Formula  Case  Method  Remark  Result
F interstitial in an amorphous In-Zn mixed oxide (In:Zn = 1:1 by moles of metal)  at a site where it rests at charge -1 as a fluoride ion, with F bonded to In at 2.02 Å, Zn at 2.05 Å, Fermi level at the conduction band minimum, against ½F2  r2SCAN meta-GGA  a learned potential made the glass; not checked against measurements; one site in one model  formation energy (charge -1) -2.31 eV
Mo(EtCp) adsorbed on Mo(110)  -  rev-vdW-DF2  this method missed its lab check  formation energy (against Mo(s), CH4(g) and H2(g)) 5.65 eV
c-C(CF3)CHC(CF3)OSiHO/Cu(111)  -  optB88-vdW//rev-vdW-DF2  the same calculation in rev-vdW-DF2 missed its lab check  formation energy (against HF(g), CH4(g), H2O(g), SiH4(g) and H2(g)) 7.53 eV
atomic O adsorbed on Ru(10-15) precovered with 14.8 O per nm²  1.35 nm² cell  optB88-vdW//rev-vdW-DF2  the same calculation in rev-vdW-DF2 missed its lab check on clean surfaces; the layer rearranges into a higher form than its reference, and a lower one may exist; the search may have missed a lower arrangement of the layer  formation energy (against H2O(g) and H2(g)) 1.60 eV; change in adsorption energy from the clean surface (positive if weaker) 2.43 eV
MoHCp2 adsorbed on Si-terminated tetragonal MoSi2(112)  -  optB88-vdW//rev-vdW-DF2  the same calculation in rev-vdW-DF2 missed its lab check  formation energy (against Mo(s), CH4(g) and H2(g)) 10.02 eV
CH3CH2CH2* on Ni/Si-terminated NiSi(111)  -  RPBE//rev-vdW-DF2  the same calculation in rev-vdW-DF2 missed its lab check  formation energy (against CH4(g) and H2(g)) 1.57 eV
one N atom replacing one O atom in a-InGaZnO4 cooled at a rate of 3 K ps⁻¹  at an O site originally bonded to Zn at 1.99 Å, In at 2.03 Å, In at 2.05 Å, Fermi level at the conduction band minimum, against ½N2 and ½O2  HSE06 (relaxed in HSE06)  a learned potential made the glass; not checked against measurements, and a related check on crystals missed; one site in one model  formation energy (charge +1) 5.78 eV; formation energy (charge 0) 4.63 eV; formation energy (charge -1) 3.76 eV
one H sitting in an O vacancy of amorphous In-Ga oxide having In:Ga = 1:5  mean over 12 sites with 3 Ga around the site, Fermi level at the conduction band minimum, against ½O2 and ½H2  HSE06 hybrid DFT  a learned potential made the glass; not checked against measurements; some of its traps are shallow in r2SCAN, and may ionise in a larger cell  formation energy (charge -1) 4.47 eV